First-principles data

K2HF in P4/mmm, +3% biaxial strain in the (110) plane
functional: WC
electron effective mass: 0.74 electron masses

HfSiO4 in P-421m, at 2.5 GPa
functional: DFT-LDA
theoretical band gap: 2.95 eV
measured: HfSiO4 (amorphous) at ambient pressure: band gap 6.0 eV

FePt₂Ni₅ in P4/mmm
functional: EAM (force field)
lowest optical phonon at the zone centre (negative if imaginary): 72.79 cm⁻¹

Hf₅TaN₆ in Amm2
functional: SevenNet-0 (machine-learned potential)
bulk modulus: 298 GPa

ordered Sb₀.₅P₁.₅Al in P3m1
functional: RPBE
theoretical band gap: 0.00 eV

AgAlSi₂N₄ in I-4
functional: PBE+D2
theoretical smallest direct gap: 2.542 eV

FeCoPtNi in Pmm2, -1.6% [010] uniaxial strain
functional: DFT (PBEsol)
volume: 11.9 Å³ per atom

BaPbHf₂O₆ in P4/mmm, (001) biaxial strain, ε∥ = -4.5%, ε⊥ = 0
functional: HSE06@PBE
theoretical smallest direct gap: 4.785 eV